DFT results

We ran DFT-r2SCAN on an In atom (bonded to 6 O at 2.09 to 2.45 Å) in a-InGaZnO4 (cooling rate 270 K/ps) (defect-free, quenched sample 4) (remark: such values missed their lab check, which had only other elements; a learned potential made the glass) and found that its nuclear quadrupole interaction constant C_Q(¹¹⁵In) is 180 MHz and its ηQ is 0.19.